Computed values

Σ17 (334)/[1-10] symmetrical tilt boundary in FCC Al; RPBE (remark: the same calculation in r2SCAN missed its lab check); interfacial energy of the grain boundary 0.384 J/m²
Σ31 (7-32)[11-2] symmetric tilt grain boundary in bcc W; GGA-PBEsol (remark: the same calculation in r2SCAN missed its lab check); interfacial energy of the grain boundary 2.583 J/m²
(43-74) twin boundary of TaN in its WC-type structure; RPBE (remark: not checked against measurements; a lower structure may exist); interfacial energy of the grain boundary 2.834 J/m²
monoclinic ZrO2 with a (120) twin boundary; HSE (remark: not checked against measurements); interfacial energy of the grain boundary 1.524 J/m²